Simulation summary

| Compound | Symmetry | System | Method | E$_{strain}$ [meV per atom] | Shear component of the stress tensor [GPa] |
|---|---|---|---|---|---|
| ordered Hf$_{0.5}$Ti$_{0.5}$S$_{1.5}$Se$_{0.5}$ | #8 | [001], [010] shear strain component = +1.8% | r2SCAN+D3(BJ) | 1.236 | 1.021 |